Calculated properties

HISS gives the (0 1 0) surface plane of calcium nickel phosphide CaNi2P4 (Fddd, No. 70) (t_film = 9.2 Å) a workfunction of 4.2 eV. r2SCAN gives the (101) surface of Ti4NbCo5 (P4/mmm) (11.4 Å film) (remark: doubtful) a workfunction of 4.0 eV. SOGGA gives the (110) surface of CaCuBi (F-43m) (9.3 Å film) a workfunction of 3.1 eV. r2SCAN gives a (0001) surface slab of intermetallic VSn2 (approximately 7 Å thick, with Al on the outermost Sn sites) (remark: doubtful) a workfunction of 4.4 eV. r2SCAN+D3(BJ)-ATM predicts that the (11-20) surface plane of intermetallic HfZrCu6 (R-3, No. 148) (t_film = 7.4 Å) has a workfunction of 4.7 eV. HSE12s gives the (1 1 0) surface plane of intermetallic RhNi4 (I4/mmm, No. 139) (t_film = 7.2 Å) (remark: doubtful: the run may have ended in a false, metastable or unconverged electronic or spin state) a workfunction of 4.2 eV. PBEsol gives the (1 1 0) surface plane of full-Heusler ZrNi2In (t_film = 8.8 Å) a workfunction of 4.0 eV. GAM gives Cl on the S site in a sheet of zirconium sulfide ZrS2 (substituted fraction x = 1/24) (remark: doubtful) a workfunction of 5.0 eV.